Sc4NS3 (Cmmm), on the lattice of Sc4BS3 by LDA (VWN) -> near-Fermi-level density of states (DOS, window half-width ≈ 0.2 eV) 0.420 states/eV per atom
HfCrAg (P4/nmm), on the lattice of HfNbAg by r²SCAN -> frequency of the lowest Γ-point optical mode (negative values denote imaginary frequencies) -63.75 cm⁻¹
Ge<sub>3</sub>S<sub>3</sub>Se<sub>2</sub>Te (P3m1) by rVV10 -> theoretical density 4.807 g/cc, mean nearest-neighbour distance 2.601 Å, a 3.574 Å, unit-cell edge length c 18.72 Å, average distance from the Ge site to the atoms in its nearest-neighbour shell 2.527 Å
wurtzite cadmium selenide (P6<sub>3</sub>mc), under +2.25% shear between [1-100] and [0001] by PET-MAD-S 1.6 (machine-learned potential) -> average κ<sub>L</sub> at 300 K 6.704 W/(m·K), lattice thermal conductivity perpendicular to the c axis at 300 K 6.635 W/(m·K), lattice thermal conductivity κ<sub>L</sub> along c at 300 K 6.842 W/(m·K), lattice thermal conductivity (κ<sub>xx</sub> + κ<sub>yy</sub> + κ<sub>zz</sub>)/3 at 300 K with one isotope per element 6.856 W/(m·K); vs observed: unstrained CdSe (hexagonal, P63mc): thermal conductivity = 0.09 W/(cm K); unstrained CdSe (hexagonal, point group 6mm, P63mc): thermal conductivity = 6.2 W/(m K) (single crystal, in the basal plane, 293 K), thermal conductivity = 6.9 W/(m K) (single crystal, along c, 293 K)